Simulation summary

* ScAl7N8 in Cm, Au on Sc's site, an ordered alloy: DFT-r2SCAN (remark: the spin is unsure) on-site magnetic moment of Au in the +1 charge state, integrated over the PAW sphere 0.76 μ_B, on-site magnetic moment of Au in the 0 charge state, integrated over the PAW sphere 0.56 μ_B, on-site magnetic moment of Au in the -1 charge state, integrated over the PAW sphere 0.29 μ_B